Computed values

According to r²SCAN, a (112̄0)-oriented surface of Y₂Fe₁₇C₃ (yttrium iron carbide) [R3̄m, No. 166] (outermost layer Y₂Fe₅C, subsurface 2 Fe) has an electron work function of 3.66 eV.
At the r²SCAN level, a (001)-oriented surface of Zr₃Fe₂Si₃ (zirconium iron silicide) [Cmcm, No. 63] (outermost layer ZrSi, subsurface Zr) shows an electron work function of 3.64 eV.
According to r²SCAN, C14 NbMn₂ (101̄0) (outermost layer Mn, subsurface 2 Nb) has an electron work function of 4.02 eV.
According to r²SCAN, a (101̄0)-oriented surface of ScPdGe (scandium palladium germanide) [P6̄2m, No. 189] (outermost layer half a layer of Pd, subsurface Ge) has an electron work function of 4.19 eV.
At the r²SCAN level, C49 ZrSi₂ (001) (outermost layer half a layer of ZrSi₂, subsurface ZrSi₂) shows an electron work function of 4.48 eV. When ZrSi2 (Cmcm) is measured, the work function is 3.9 eV (approximate mid-value of reported values).
According to r²SCAN, the (0001) surface of Ti3IrPtIn3 [P-6] (ending in IrPtIn3 over 3 Ti) has an electron work function of 4.37 eV.
At the r²SCAN level, a (101̄1)-oriented surface of LaPt₅ intermetallic [P6/mmm, No. 191] (outermost layer half a layer of Pt, subsurface Pt and Pt) shows an electron work function of 5.04 eV.
According to r²SCAN, a (110)-oriented surface of Sc₆Ir₇Al₁₆ intermetallic [Fm3̄m, No. 225] (outermost layer 2 Al, subsurface 2 Sc) has an electron work function of 4.09 eV.
According to r²SCAN, NaCl-type TmAs (111) (outermost layer half a layer of Tm, subsurface As) has an electron work function of 2.05 eV.
At the r²SCAN level, a (001)-oriented surface of YbPdAl intermetallic [Pnma, No. 62] (outermost layer Yb, subsurface Pd) shows an electron work function of 3.00 eV.
At the r²SCAN level, a (112)-oriented surface of BaAg₂GaSn intermetallic [Imm2, No. 44] (outermost layer Ga, subsurface BaSn) shows an electron work function of 3.50 eV.
According to r²SCAN, a (110)-oriented surface of ScTi₂Sn intermetallic [Cmcm, No. 63] (outermost layer Ti, subsurface Ti and Sc) has an electron work function of 3.54 eV.
At the r²SCAN level, a (100)-oriented surface of La₂PdCu intermetallic [Amm2, No. 38] (outermost layer LaPd, subsurface LaCu) shows an electron work function of 3.00 eV.
At the r²SCAN level, antiperovskite Yb₃SnO (100) [Pm3̄m, No. 221] (outermost layer YbSn, subsurface Yb₂O) shows an electron work function of 3.31 eV.
At the r²SCAN level, the (010) surface of TiTa2O6 [P-1] (ending in Ta over Ti2O6) shows an electron work function of 3.37 eV.
According to r²SCAN, a (010)-oriented surface of MgTi₃N₄ (magnesium titanium nitride) [Cmmm, No. 65] (outermost layer MgTiN₂, subsurface Ti₂N₂) has an electron work function of 2.69 eV.
At the r²SCAN level, a (0001)-oriented surface of Tb₃Mn₃Ga₂Si (terbium manganese gallium silicide) [P6̄2m, No. 189] (outermost layer Tb₃Si, subsurface Mn₃Ga₂) shows an electron work function of 3.40 eV.
According to r²SCAN, the (010) surface of Ti5O9 [P-1] (ending in Ti over O) has an electron work function of 3.06 eV.
According to r²SCAN, a (101̄0)-oriented surface of La₉Al₃O₂ (lanthanum aluminum oxide) [P3̄m1, No. 164] (outermost layer LaAl, subsurface 2 La) has an electron work function of 2.88 eV.
At the r²SCAN level, a (101̄0)-oriented surface of YZnGe (yttrium zinc germanide) [P6₃/mmc, No. 194] (outermost layer half a layer of Y, subsurface ZnGe) shows an electron work function of 3.19 eV.
At the r²SCAN level, a (103)-oriented surface of ZrVGe (zirconium vanadium germanide) [I4/mmm, No. 139] (outermost layer Ge, subsurface Zr) shows an electron work function of 4.32 eV.
At the r²SCAN level, the (10-2) surface of Ta2S3 [P21/m] (ending in S (out of TaS) over Ta, S, Ta, TaS and S) shows an electron work function of 4.04 eV.
According to r²SCAN, a (001)-oriented surface of Y₁₁In₆Ge₄ (yttrium indium germanide) [I4/mmm, No. 139] (outermost layer 4 Y, subsurface Y₄In₄Ge₄) has an electron work function of 2.68 eV.
According to r²SCAN, cubic perovskite BaMoO₃ (111) (outermost layer half a layer of Mo, subsurface BaO₃) has an electron work function of 3.08 eV.